Computed values

| crystal | symmetry | system | method | remark | ΔE vs. Fm3̄m order [meV per atom] |
|---|---|---|---|---|---|
| YPd2Bi | P4/mmm | P4/mmm order with 33% unlike pairs | TPSS | doubtful: it includes the strain energy of another functional's geometry | 101.8 |
| MgPd2Zn | P4/mmm | P4/mmm order with 33% unlike pairs | r²SCAN | - | 3.893 |